Calculated properties

TiSiGe (110) surface (F222), 4.2 Å film / PBEsol (remark: doubtful) / N(E) within ~0.2 eV of E_F 0.451 states/eV per atom
ZrPtSi2 (Pmn21), (010) surface, 11.6 Å film / PBE / N(E) within ~0.2 eV of E_F 0.415 states/eV per atom
TaNbN2 (P-6m2) / r2SCAN+SOC / N(E) within ~0.2 eV of E_F 0.166 states/eV per atom / average Fermi velocity 4.549 10⁵ m/s
Ti2Mo2CN (100) surface (Imm2), 4.2 Å film / r2SCAN / N(E) within ~0.2 eV of E_F 0.614 states/eV per atom
MoMn (010) surface (Cmmm), 4.2 Å film / WC / N(E) within ~0.2 eV of E_F 1.411 states/eV per atom / electron spin polarization in an energy window around E_F 3.83 % / largest single-site spin moment (m_max) 1.528 μB
Fe3Co2 (Fmmm) / r2SCAN / N(E) within ~0.2 eV of E_F 0.612 states/eV per atom / electron spin polarization in an energy window around E_F -58.02 % / largest single-site spin moment (m_max) 2.679 μB
ZrSeTe (P3m1) / LDA / N(E) within ~0.2 eV of E_F 0.260 states/eV per atom / average Fermi velocity 4.277 10⁵ m/s
NbMo2 (10-10) surface (P-3m1), 7.7 Å film / r2SCAN / N(E) within ~0.2 eV of E_F 0.776 states/eV per atom
Ti2ZnSi (110) surface (Pmmm), 4.5 Å film / PBEsol / N(E) within ~0.2 eV of E_F 1.166 states/eV per atom
rock-salt NbC (Fm-3m), (001) surface, 11.2 Å film / r2SCAN / N(E) within ~0.2 eV of E_F 0.348 states/eV per atom
ZrIr3, (111) film, about 9 Å thick, with Ru for the outermost Ir / PBE / N(E) within ~0.2 eV of E_F 1.230 states/eV per atom / electron spin polarization in an energy window around E_F 0.67 % / largest single-site spin moment (m_max) 0.029 μB
NiIrSi2 (Pmn21) / r2SCAN / N(E) within ~0.2 eV of E_F 0.156 states/eV per atom
Ta (Im-3m) / PBEsol / N(E) within ~0.2 eV of E_F 1.355 states/eV per atom / average Fermi velocity 5.895 10⁵ m/s
TaWS4 (Cm), sheet, 4 layers / PBE+D3(BJ) / N(E) within ~0.2 eV of E_F 0.410 states/eV per atom
4H-Cu (P63/mmc) / PBEsol+D3(BJ) / N(E) within ~0.2 eV of E_F 0.304 states/eV per atom / average Fermi velocity 10.35 10⁵ m/s
TaNb2C3 (001) surface (Immm), 4.8 Å film / PBE / N(E) within ~0.2 eV of E_F 0.644 states/eV per atom
Bi2Se (10-10) surface (P-3m1), 10.8 Å film / r2SCAN+D3(BJ)-ATM (remark: doubtful) / N(E) within ~0.2 eV of E_F 0.215 states/eV per atom
AgCuIn4 (100) surface (I422), 10.1 Å film / revPBE / N(E) within ~0.2 eV of E_F 0.481 states/eV per atom
PbCdTe2 (R-3m) / WC / N(E) within ~0.2 eV of E_F 0.150 states/eV per atom / average Fermi velocity 5.151 10⁵ m/s
hcp La (P63/mmc) / PBEsol / N(E) within ~0.2 eV of E_F 1.839 states/eV per atom / average Fermi velocity 3.768 10⁵ m/s
AuCuSb2 (10-10) surface (P-3m1), 14.9 Å film / PBE / N(E) within ~0.2 eV of E_F 0.344 states/eV per atom
CoAgAl (I4mm), (100) surface, 4.4 Å film / PBE / N(E) within ~0.2 eV of E_F 1.562 states/eV per atom
ZrTe (P-6m2) / PBEsol (remark: doubtful) / N(E) within ~0.2 eV of E_F 0.165 states/eV per atom
HfZr2N3 (P-3m1) / PBE / N(E) within ~0.2 eV of E_F 0.294 states/eV per atom
MnAl (110) surface (P4/mmm), 11.6 Å film / PBEsol / N(E) within ~0.2 eV of E_F 0.684 states/eV per atom / electron spin polarization in an energy window around E_F -10.15 % / largest single-site spin moment (m_max) 2.687 μB
hexagonal close-packed Pb / PBEsol / N(E) within ~0.2 eV of E_F 0.541 states/eV per atom
IrTe2, (100) film, about 10 Å thick, with Se for the outermost Te / r2SCAN / N(E) within ~0.2 eV of E_F 0.651 states/eV per atom
bcc Fe (Im-3m), (001) surface, 5.7 Å film / r2SCAN / N(E) within ~0.2 eV of E_F 0.975 states/eV per atom / electron spin polarization in an energy window around E_F -72.60 % / largest single-site spin moment (m_max) 3.148 μB
Ag (R-3m) / r2SCAN / N(E) within ~0.2 eV of E_F 0.265 states/eV per atom / average Fermi velocity 14.01 10⁵ m/s
FeCo2Zn (P4/mmm), (110) surface, 6.1 Å film / PBE / N(E) within ~0.2 eV of E_F 1.003 states/eV per atom / electron spin polarization in an energy window around E_F -67.58 % / largest single-site spin moment (m_max) 2.779 μB
MnPtSb (F-43m), (110) surface, 10.9 Å film / PBEsol / N(E) within ~0.2 eV of E_F 0.371 states/eV per atom / electron spin polarization in an energy window around E_F 53.71 % / largest single-site spin moment (m_max) 3.909 μB
CsCl-type LaHg (110) surface, 8.3 Å film / PBE / N(E) within ~0.2 eV of E_F 1.240 states/eV per atom